| Compound | Symmetry | System | Theory | Remark | Result |
|---|---|---|---|---|---|
| diamond cubic Si | Fd-3m | Zn on Si's site next to interstitial C, charge -1, spin 1/2, about C2v symmetry, nucleus: Zn with 1 C at 1.94 Å and 2 Si at 2.29 Å, part of the defect, 1.94 Å from the atom with the most spin | PBEsol on HSE06 geometries | a lower, rearranged state exists | eQV_zz/h (⁶⁷Zn) 66.7 MHz; N↑ − N↓ in the atom's Voronoi cell 0.019 electrons |
| gas-phase reaction Zn(NMe2)2 → Zn(NMe2) + NMe2 | - | - | CCSD(T)//PBE0-D3(BJ) | not checked against measurements | ΔH_diss(298 K) of the bond 308.7 kJ/mol |
| amorphous In-Ga-Zn oxide (In:Ga:Zn = 1:1:2) | - | In atom (with a share of the trapped electrons; neighbours O at 2.10, 2.15 and 2.23 Å; nearest metal Zn at 2.78 Å; 1.76 Å from the defect) at an O vacancy (charge 0; the missing O was bonded to 1 In and 2 Zn; nearest metals In at 1.8 Å, Zn at 1.8 Å, Zn at 2.2 Å, Zn at 2.8 Å and In at 3.4 Å) | LAK ΔSCF on r2SCAN geometries | not checked against measurements; a learned potential made the glass | ΔBE(In 3d) relative to the In mean in the defect-free film -0.46 eV |
| adsorbed XeF2 on a bare α-Al2O3 (0001) surface | - | adsorbed without dissociation, 0.73/nm² | rev-vdW-DF2//r2SCAN+rVV10 | not checked against measurements; at best metastable, as a reacted form is lower in r2SCAN+rVV10 | binding energy to the surface (negative if bound) -1.35 eV |
| amorphous SiO2 film surface with an areal OH density of 4.1/nm² | - | reaction Ru(acac)2(CO)2 → Ru(acac)2(CO)* + CO (Ru(acac)2(CO)2 = bis(acetylacetonato)dicarbonylruthenium), cell footprint 1.45 nm² | rev-vdW-DF2//r2SCAN+rVV10 | r2SCAN+rVV10 missed its lab check on barriers; one patch of a glass that a learned potential made; the slab has a lower form | ΔE‡ (from the adsorbed state) 2.13 eV; saddle-point energy relative to the isolated reactants 0.91 eV |
| diamond (C) | - | interstitial N atom, in the q = +1 charge state | r2SCAN | such values missed their lab check | C 1s BE(defective) − BE(pristine), initial state only, 2-atom mean for the lower-valued of 2 kinds of site at 2.6 Å from the defect centre 1.08 eV; C 1s BE(defective) − BE(pristine), initial state only, 2-atom mean for the higher-valued of 2 kinds of site at 2.6 Å from the defect centre 1.25 eV; C 1s ΔBE (initial state, defective minus perfect crystal, 2-atom average at 3.1 Å from the defect center) 1.14 eV |
| surface reaction CH3OH(a) → CH3(a) + OH(a) over Al-terminated TiAl(110) (γ phase) | - | - | harmonic transition-state theory on rev-vdW-DF2 | this method missed its lab check on barriers; the program warned about an electronic state | base-10 logarithm of the forward reaction rate constant in s⁻¹ at 200 °C 3.4; base-10 logarithm of the forward reaction rate constant in s⁻¹ at 300 °C 5.2; base-10 logarithm of the forward reaction rate constant in s⁻¹ at 400 °C 6.5; log₁₀(k_−1/s⁻¹), reverse step, per site with θ = 1 for each reacting adsorbate, T = 300 °C -6.0; log10 of the reaction probability per incident gas molecule at 300 °C -4.9 |
| H adatom layer on the NiSi (010) facet with mixed nickel/silicon termination (axis convention b < a < c) | - | 1.16 nm² of surface per periodic cell | optB88-vdW//rev-vdW-DF2 | not checked against measurements; the surface itself rearranges; at best metastable in rev-vdW-DF2; may be far too high, as forms that rebuild the surface were set aside | average formation energy per adsorbate at a coverage of 20.8 nm⁻², relative to gas-phase H2 -0.04 eV |
| reaction Ni(EtCp)* → Ni* + (EtCp)* on Ni-terminated δ-Ni2Si(100) (axes b < a < c) | - | - | harmonic transition-state theory on RPBE//rev-vdW-DF2 | - | base-10 logarithm of the forward reaction rate constant in s⁻¹ at 200 °C 5.4; base-10 logarithm of the forward reaction rate constant in s⁻¹ at 300 °C 6.8; base-10 logarithm of the forward reaction rate constant in s⁻¹ at 400 °C 7.7; log₁₀(k_−1/s⁻¹), reverse step, per site with θ = 1 for each reacting adsorbate, T = 300 °C 8.8 |
| amorphous Si3N4 with 4.3 NH2 and 4.3 NH per nm² | - | reaction N-H* + MoO2Br2 → N-MoO2Br* + HBr at a full inhibitor layer of acetylacetone (enol) (bound by Hacac + NH2* → C5H7O2* + NH3; 3.4 per nm²), 1.16 nm² cell | optB88-vdW//r2SCAN+rVV10 | not checked against measurements; a higher saddle may lie on the way; an unconfirmed saddle; its edge-sharing tetrahedra may be unusually reactive; one patch of a glass that a learned potential made; the slab has a lower form | saddle-point energy relative to the isolated reactants 1.42 eV; ΔE‡ (from the adsorbed state) 2.41 eV; shift of the transition-state energy by the inhibitor, inhibited less uninhibited surface, each at its best site 2.32 eV |
| amorphous In-Ga-Zn-O (In:Ga:Zn = 1:3:2) | - | O atom (bonded to 2 Ga and 1 Zn; to 3 Ga and 1 Zn without the defect; 3.11 Å from the defect) at an O vacancy holding one H (charge +1; as H on metal; the missing O was bonded to 2 In, 1 Ga and 1 Zn; nearest metals In at 2.1 Å, In at 2.2 Å, Ga at 2.2 Å, Zn at 2.6 Å and Zn at 3.6 Å) | r2SCAN | such values missed their lab check; a learned potential made the glass | NQCC C_Q for ¹⁷O -4.11 MHz; quadrupole asymmetry parameter η 0.59 |
| amorphous InGaZnO4 | - | O atom (bonded to 1 Ga and 2 Zn; 3.19 Å from the defect) at an O vacancy holding one H (charge +1; as H on metal; the missing O was bonded to 1 In, 1 Ga and 1 Zn; nearest metals Ga at 2.0 Å, Zn at 2.0 Å, In at 2.5 Å, Zn at 3.2 Å and In at 3.4 Å) | LAK on r2SCAN geometries | such values missed their lab check; a learned potential made the glass | NQCC C_Q for ¹⁷O 4.99 MHz |
| cleavage of the SnH2(SH)–H bond in gas-phase SnH3(SH) | - | - | ωB97M-V//ωB97X-D3(BJ) | not checked against measurements | energy required to break the bond at T = 0 K 3.10 eV |
| one Cs atom on free-standing graphene with a single C vacancy whose 3 rim atoms are replaced by N | - | - | HSE06+rVV10 on r2SCAN+rVV10 geometries | the same calculation in r2SCAN+rVV10 missed its lab check | binding energy at the most stable site, relative to the free atom (positive = bound) 3.60 eV; penetration transition-state energy vs. free atom 8.31 eV; energy at the global minimum site vs. adatom on the pristine sheet -1.95 eV; energy difference between the penetration transition state and an adatom on the pristine sheet, positive if the transition state is higher 9.96 eV |
| Ni(PF3)4* dissociation to Ni(PF3)3* and PF3* on Al–Ni-terminated NiAl(110) with an adlayer of 12.2 Al atoms nm⁻² | - | 1.64 nm² of surface per periodic cell | rev-vdW-DF2 | - | Ni–P distance in the transition state, breaking bond 2.55 Å; transition-state imaginary-mode wavenumber with immobile slab atoms, sign dropped 85 cm⁻¹; net QTAIM charge on the adsorbate in the transition state -0.37 e; zero-point energy contribution to the forward activation barrier -0.06 eV |
| GaAs | F-43m | [221] tensile deformation with full transverse and shear relaxation | r2SCAN | - | d(Ga–As) of the most stretched bond at tensile strain ε = 12.5% 2.663 Å; d(Ga–As) of the most stretched bond at tensile strain ε = 15% 2.723 Å; d(Ga–As) of the most stretched bond at tensile strain ε = 17.5% 2.800 Å; d(Ga–As) of the most stretched bond at tensile strain ε = 20% 2.898 Å |